First-principles data

crystal & method & ΔE vs. initial structure [eV] \\
\hline
Si: silicon with 2 Pt and 2 H added, structure eb4012 & PBEsol & 0.05 \\